DFT results

Sr3FeTiO7 (I4mm, tetragonal) / r²SCAN+U / net moment: 0.33 μB/atom